According to DFT (PBEsol), MgPbS2 (space group Pmmn) (-2% uniaxial strain along [100]) has a calculated E_g (direct) of 1.341 eV.